DFT results

We ran rev-vdW-DF2 on the reaction W(CO)2* → W(CO)* + CO* on W(110) and found that its W-C bond length in the transition state (breaking bond) is 4.02 Å, its ν_imag of the transition state (magnitude, slab frozen) is 26 cm-1, its net Bader charge of the adsorbate at the transition state is -1.49 e and its ΔE_ZPE‡ for the forward reaction is 0.02 eV.